monoclinic HfO2 [P21/c], Al on Hf's site next to W on Hf's site, charge -2, spin 3/2, about C1 symmetry, nucleus: O with 3 Hf at 2.14 to 2.27 Å and 1 W at 2.20 Å, 2.2 Å from the atom with the most spin by r2SCAN on HSE06 geometries -> quadrupole coupling eQVzz/h of ¹⁷O -1.10 MHz, net spin on the atom (in its Voronoi cell) 0.087 electrons
argutite (GeO2), Ga substituting for Ge, charge 0, spin 1/2, about Cs symmetry, nucleus: O with 3 Ge at 1.86 to 1.92 Å, 2.66 Å from the atom with the most spin, mean of 2 alike by r2SCAN on HSE06 geometries -> quadrupole coupling eQVzz/h of ¹⁷O 7.22 MHz, net spin on the atom (in its Voronoi cell) 0.027 electrons
ZrSiO4 [I41/amd], interstitial H, charge 0, spin 1/2, about C1 symmetry, nucleus: O with 1 Si at 1.61 Å and 2 Zr at 2.21 to 2.22 Å, 2.22 Å from the atom with the most spin by HSE06 (remark: this charge is never the stable one; the sign means little, as η is near 1) -> quadrupole coupling eQVzz/h of ¹⁷O -2.69 MHz, field-gradient asymmetry η 0.92
alpha-Al2O3, Zr substituting for Al neighboring Zr substituting for Al, charge +1, spin 1/2, about D3 symmetry, nucleus: O with 2 Al at 1.86 Å and 2 Zr at 2.16 Å, 2.16 Å from the atom with the most spin, mean of 3 alike by r2SCAN on HSE06 geometries -> quadrupole coupling eQVzz/h of ¹⁷O -2.91 MHz, net spin on the atom (in its Voronoi cell) 0.051 electrons
rutile (TiO2), Tc substituting for Ti, charge +2, spin 1/2, about C2 symmetry, nucleus: O with 3 Ti at 1.90 to 2.04 Å, 3.57 Å from the atom with the most spin, mean of 2 alike by DD-PBE0 on HSE06 geometries (remark: the sign means little, as η is near 1) -> quadrupole coupling eQVzz/h of ¹⁷O -1.47 MHz
low quartz (SiO2), S substituting for O neighboring Zr substituting for Si, charge +1, spin 1/2, about C1 symmetry, nucleus: O with 1 Si at 1.61 Å and 1 Zr at 1.94 Å, 2.82 Å from the atom with the most spin by r2SCAN on HSE06 geometries -> quadrupole coupling eQVzz/h of ¹⁷O -2.52 MHz, net spin on the atom (in its Voronoi cell) 0.041 electrons
monoclinic ZrO2 [P21/c], Rh on Zr's site, charge +1, spin 1, about C1 symmetry, nucleus: O with 1 Rh at 2.08 Å and 3 Zr at 2.18 to 2.32 Å, 2.08 Å from the atom with the most spin by r2SCAN on HSE06 geometries -> quadrupole coupling eQVzz/h of ¹⁷O -4.33 MHz, net spin on the atom (in its Voronoi cell) 0.019 electrons
tetragonal HfSiO4 [I4_1/amd], La substituting for Hf neighboring an interstitial H atom, charge +2, spin 1, about C1 symmetry, nucleus: O with 1 Si at 1.66 Å and 2 Hf at 2.19 to 2.29 Å, 2.25 Å from the atom with the most spin by r2SCAN on HSE06 geometries (remark: the defect's images may have set the spin's place) -> quadrupole coupling eQVzz/h of ¹⁷O 3.91 MHz, net spin on the atom (in its Voronoi cell) 0.333 electrons